| Compound | Functional | Remark | Reaction barrier measured from the adsorbed reactant [eV] |
|---|---|---|---|
| H-transfer step from adsorbed CH2 to the Rh(111) surface, CH2* → CH* + H* | rev-vdW-DF2 | this method missed its lab check | 0.05 |